Simulation summary

tetragonal RhTi; HSEsol; Ti spin moment: 0.43 μB
delafossite CrPdO₂; revPBE; single-crystal elastic constant C33: 436 GPa; single-crystal elastic constant C44: 46.9 GPa; single-crystal elastic constant C66: 60.2 GPa